| Formula | Space group | Case | Functional | Remark | Result |
|---|---|---|---|---|---|
| m-HfO2 | - | defect pair of Si incorporated on the Hf sublattice and Nb incorporated on the Hf sublattice, charge 0, spin 1/2, about C1 symmetry, nucleus: Hf with 7 O at 2.05 to 2.25 Å, 3.42 Å from the atom with the most spin | HSE06 | hardly checked against measurements for such a metal; the isotropic part lacks core polarization | A_iso(¹⁷⁷Hf) 12.2 MHz; ¹⁷⁷Hf dipolar HFC A_dip (A∥ = A_iso + 2A_dip) -0.27 MHz |
| SiO2 (amorphous, surface OH: 4.1 nm⁻²) | - | band of the bend of OH bonded to Si (mixed with the Si-O stretch of OH bonded to Si; the lower in wavenumber of 2 such; one mode per cell) at the reacting site before the step O-H* + O-Hf(C5H5)(NMe2)2* → (O)2Hf(C5H5)(NMe2)* + HNMe2 (earlier: HfCp(NMe2)3 binds at O-H and loses NMe2 as HNMe2), 1.5 nm² cell | rev-vdW-DF2 | not checked against measurements; one small patch, and a learned potential made the glass | absolute IR intensity A per cell (E-field perpendicular to the surface) 11 km/mol |
| rutile TiO2 | P42/mnm | Hg on Ti's site, net spin 1 μB at charge +1 and 0 μB at charge 0 | DD-r2SCAN | one charge is never the lowest (negative U); depends on the cell's size; the host also self-traps holes; such values missed their lab check | photon energy of vertical emission on hole capture at charge 0, if radiative 0.08 eV; vertical hole photoionization energy of the defect in charge state +1 1.84 eV |
| CdS:In (wurtzite, P63mc) with In_Cd on 6.25% of the Cd sublattice, 1.2×10²¹ cm⁻³ | - | periodic array of neutral dopants, at the undoped r2SCAN+rVV10 lattice, no spin-orbit coupling | r2SCAN | not checked against measurements; the Fermi level is uncertain | Fermi level relative to the conduction band minimum 1.251 eV |
| clean β-Ga2O3(010) | - | ordered monolayer of the phosphonic acid C4H11O3P (R-PO(OH)2 → RPO3H* + H*, R = butyl, H* on a surface anion), 4.37 molecules per nm², 3 per cell | optB88-vdW on rev-vdW-DF2 geometries | not checked against measurements; the uncoated surface has a lower, rebuilt form; protons moved, so the layer isn't quite the equation's product | per-molecule reaction energy ΔEr (from the uncoated surface and gaseous reactant, ΔEr < 0 favorable) -3.78 eV |
| OH-terminated monoclinic ZrO2(-111) (4.5 bridging OH nm⁻²) | - | band of the rock of CH3 bonded to Si (mixed with the antisymmetric Si-C stretch of CH3 bonded to Si; the lower in wavenumber of 2 such; 2 modes per cell) at the reacting site after the step O-H* + SiMe3(NMe2) → O-SiMe3* + HNMe2, 1.3 nm² cell | rev-vdW-DF2 | such values missed their lab check in r2SCAN+rVV10; the product may have lower forms | mean harmonic wavenumber weighted by IR intensity 742 1/cm |
| clean (10-10) surface of wurtzite ZnO | - | N atom (in C4H13N2Si; bonded to 2 C and Si) of the adsorbed product of the step SiH(NMe2)3 → SiH(NMe2)2* + NMe2*, coverage 0.75 per nm² | HSE06 ΔSCF on r2SCAN+rVV10 geometries | not checked against measurements; the product may have lower forms | EB(N 1s) − EB(N 1s, N bonded to 2 C and Si in gas-phase SiH(NMe2)3) 0.81 eV |
| InAl3P4 | P-43m | Cl on P's site, an ordered alloy | HSE06 | the host's gap may be too narrow | E(+2/0) - E_VBM 1.67 eV; E_CBM - E(+2/0) 0.74 eV |
| TiSi | Pnma | interstitial Au | PBEsol on r2SCAN geometries | not checked against measurements; it pushes an atom of Si off its site | E_sol(Au) vs. bulk Au 4.17 eV |
| amorphous indium gallium zinc oxide with an atomic ratio of In:Ga:Zn = 2:3:1 | - | O atom (bonded to 2 Ga and 1 Zn; 3.76 Å from the defect) at interstitial H (charge -1; as a hydroxyl; nearest metals Zn at 2.3 Å, Zn at 2.4 Å, In at 2.6 Å, Ga at 2.6 Å and Ga at 2.7 Å) | r2SCAN | such values missed their lab check; a learned potential made the glass; metals trap two of the electrons, and in HSE06 such forms are almost never as stable as charge +1; includes a lasting rearrangement of the glass; the sign means little, as η is near 1 | ¹⁷O C_Q 6.12 MHz; EFG tensor asymmetry 0.90 |
| pristine α-Al2O3(1-102) | - | etch step *Al + *OH + HF(g) → *Al-F + H2O(g) (HF turning OH into H2O; once the site has reacted with 1 HF), 1.22 nm² cell | transition-state theory on HSE06-D3(BJ)//r2SCAN+rVV10 | not checked against measurements; a lower path may exist; the products lie above the transition state | log10(r/s⁻¹) for barrier crossing per vacant site from the gas at 1 Torr and 600 °C 4.3; log10 of the rate constant in s⁻¹ for reaction from the adsorbed state at 25 °C -4.8; log10 of the rate constant in s⁻¹ for reaction from the adsorbed state at 250 °C 3.1; log10 of the rate constant in s⁻¹ for reaction from the adsorbed state at 600 °C 7.2 |
| amorphous In-Ga-O with In:Ga = 3:1 | - | O atom (bonded to 3 In; 3.84 Å from the defect) at an O vacancy with one H 3.2 Å away (charge -1; as H on metal; the missing O was bonded to 4 In; the metals nearest to the vacant site are In at 1.8 Å, In at 1.8 Å, In at 2.4 Å, In at 3.8 Å and In at 3.8 Å) | r2SCAN | such values missed their lab check; a learned potential made the glass; metals trap two of the electrons, and in HSE06 such forms are almost never as stable as charge +1 | ¹⁷O C_Q 4.53 MHz; EFG tensor asymmetry 0.53 |
| amorphous Ga-Zn-O with Ga:Zn = 2:1 | - | O atom (neighbours Ga at 1.87 Å (which has 4 O), Ga at 1.89 Å (4 O), Zn at 1.99 Å (4 O)), defect-free, quenched sample 8, 1 eV broadening, energy scale calibrated to ZnO's measured peak | LAK with a full core hole on r2SCAN geometries | not checked against measurements; a learned potential made the glass | oxygen K-edge photoabsorption cross section at peak 1 of 2 1.30 Mb; O K-edge absorption cross section at the 2nd of 2 peaks 0.54 Mb |
| amorphous indium gallium zinc oxide with an atomic ratio of In:Ga:Zn = 1:3:6 | - | Zn atom (bonded to 4 O; 2.13 Å from the defect) at an O vacancy (charge +2; the missing O was bonded to 1 Ga and 3 Zn; nearest metals Zn at 2.0 Å, Zn at 2.1 Å, Zn at 2.1 Å, Ga at 2.5 Å and Zn at 3.2 Å) | r2SCAN | not checked against measurements; a learned potential made the glass; without the cell's charged background, about 0.2 eV higher per unit of positive charge; with the core hole its sign may differ | initial-state chemical shift of the Zn 1s binding energy from its mean in the defect-free film 0.50 eV; Zn 1s binding energy shift in the initial-state approximation, relative to the same atom without the defect 0.11 eV |
| GaN | - | interstitial Mo atom, charge +4, atom: N with 1 Mo at 1.75 Å and 3 Ga at 2.03 to 2.21 Å, 1.8 Å from the defect | PBEsol ΔSCF on r2SCAN geometries | such values missed their lab check | N 1s core-level binding energy shift from the defect-free crystal 2.68 eV |
| CH3CH(CH3)OH* → CH3CH(CH2)OH* + H* on Ru(0001) already carrying 2.9 × 10¹⁴ CH2CHCH2/cm² | - | 1.02 nm² cell | optB88-vdW//rev-vdW-DF2 | the same calculation in rev-vdW-DF2 missed its lab check on clean surfaces' barriers; any barrier to entering the layer is left out | transition-state level on the energy profile, with the gas-phase reactant as zero 0.16 eV |
| Li/Hf co-doped rocksalt GaN with 4.17% Li and 8.33% Hf on the cation sites | - | stress-free, one quasi-random Ga42Hf4Li2N48 cell | PBEsol | the same calculation in r2SCAN+rVV10 missed its lab check | total energy difference with respect to the wurtzite phase 636.8 meV per formula unit |
| gaseous AlCl2(NCO) | - | name: dichloro(isocyanato)aluminium | G0W0@ωB97X-D3(BJ)//ωB97X-D3(BJ) | not checked against measurements | binding energy of occupied level 2 counted down from the HOMO, degenerate levels counted once 12.5 eV; binding energy of occupied level 3 counted down from the HOMO, degenerate levels counted once 12.6 eV; binding energy of occupied level 4 counted down from the HOMO, degenerate levels counted once 13.1 eV; binding energy of occupied level 5 counted down from the HOMO, degenerate levels counted once 14.1 eV; binding energy of occupied level 6 counted down from the HOMO, degenerate levels counted once 15.1 eV; binding energy of occupied level 7 counted down from the HOMO, degenerate levels counted once 16.3 eV |
| a shorted capacitor of polar (Pca21) ZrO2 (001) between W(110) electrodes | - | 8 cation planes thick, bcc W strained to fit the film, abrupt single-domain model, polarization counted from cubic fluorite, with 1 O added for each outermost cation at its top interface, polarized away from the top interface | r2SCAN+rVV10 | not checked against measurements | internal electric field along the film normal (positive along the polarization) 0.1 MV/cm |
| bare (110)-oriented Mo | - | band of the scissor of NH2 bonded to two Mo (2 modes per cell) at the reacting site after the step N2H4 → NH2* + NH2* (N2H4 dissociates at its N-N bond), 1.1 nm² cell | r2SCAN+rVV10 | not checked against measurements; the product may have lower forms | absolute IR intensity A per cell (E-field perpendicular to the surface) 54 km/mol |
| oxygen vacancy near the GeO2/Ge(001) interface | - | 1.9 Å into the amorphous GeO2 from interface 1, total charge 0, reaction: Ge-Ge + H2O → Ge-OH + H-Ge | RPBE + transition-state theory with a kT/h prefactor | one path at one site in one model; may include a change elsewhere in the stack; the products have a lower arrangement; not checked against measurements | log10 of the reverse-reaction rate per second with zero-point vibrational energy correction, 125 °C 0.6; log10 of the reverse-reaction rate per second with zero-point vibrational energy correction, 400 °C 5.9 |
| uncoated AlN(10-10) substrate | - | ordered monolayer of the carboxylic acid C7H5F9O2 (R-COOH → RCOO* + H*, R = 1H,1H,2H,2H-perfluorohexyl, H* on a surface anion), 3.24 molecules per nm², 1 per cell | optB88-vdW on rev-vdW-DF2 geometries | not checked against measurements | per-molecule reaction energy ΔEr (from the uncoated surface and gaseous reactant, ΔEr < 0 favorable) -5.45 eV |
| gaseous Cp | - | name: cyclopentadienyl radical | binary-encounter-Bethe (BEB) theory on Hartree-Fock orbitals with an ωB97M-V threshold | not checked against measurements | total ionization cross section at an incident electron energy of 10 eV 0.353 Å² |
| transfer of one oxygen atom from HCHO* to the surface, leaving CH2*, on Rh(111) initially covered with 1.9 EtCp groups/nm² | - | 1.57 nm² cell | rev-vdW-DF2 | this method missed its lab check on clean surfaces' barriers; any barrier to entering the layer is left out | transition-state level on the energy profile, with the gas-phase reactant as zero 0.01 eV |